{"compound": "Re3Pt intermetallic", "space_group": "Pm-3m", "system": "at the lattice parameters of Mn3Pt", "method": "HSE", "calculated band gap [eV]": 0.00}
{"compound": "NbMoCo", "space_group": "Cm", "system": "at 2.5 GPa", "method": "HSE", "calculated band gap [eV]": 0.00}
{"compound": "WTiSeS3", "system": "two-dimensional structure", "method": "HSE", "calculated band gap [eV]": 0.00}
{"compound": "WIr2Ga intermetallic", "space_group": "P4/mmm", "method": "GGA-PBEsol", "calculated band gap [eV]": 0.00}
{"compound": "lithium lead selenide Li2Pb2Se3", "space_group": "C2/m", "system": "at the lattice parameters of Li2Sn2Se3", "method": "sX-LDA", "calculated band gap [eV]": 0.32}
{"compound": "palladium silicide Pd3Si4", "space_group": "C2/m", "system": "biaxially strained by +2% in the (001) plane, cell otherwise fixed", "method": "N12", "calculated band gap [eV]": 0.00}
{"compound": "BaSb2O6", "space_group": "P-31m", "method": "mBJ", "calculated band gap [eV]": 4.79}
{"compound": "Co2AuCu2In intermetallic", "space_group": "P3m1", "system": "pressurized to 8 GPa", "method": "GGA-PBEsol", "calculated band gap [eV]": 0.00}
{"compound": "Pd2In3 intermetallic", "space_group": "P-3m1", "system": "-3% equibiaxial strain in (10-10)", "method": "revTPSS", "calculated band gap [eV]": 0.00}
{"compound": "In2Al2NAs3", "space_group": "Amm2", "system": "under +6.75% shear between [100] and [001]", "method": "GGA-PBEsol", "calculated band gap [eV]": 0.00}
{"compound": "Ga3PAsSb", "space_group": "P3m1", "system": "+2% strain applied along the [0001] axis", "method": "r²SCAN", "calculated band gap [eV]": 0.00}
{"compound": "Pd6Co intermetallic", "space_group": "C2/m", "system": "at the lattice parameters of Pd6Pt", "method": "HSE", "calculated band gap [eV]": 0.00}
{"compound": "Li2SrNb2O7", "space_group": "I4/mmm", "method": "DD-r²SCANH", "calculated band gap [eV]": 3.61}
{"compound": "potassium mercury fluoride KHgF3", "space_group": "Pm-3m", "method": "PBEsol+SOC", "calculated band gap [eV]": 0.27}
{"compound": "GdNi4In intermetallic", "space_group": "F-43m", "system": "at the lattice parameters of UNi4In", "method": "HSE", "remark": "doubtful", "calculated band gap [eV]": 0.00}
{"compound": "TaMo6 intermetallic", "space_group": "I4/mmm", "method": "mBEEF", "calculated band gap [eV]": 0.00}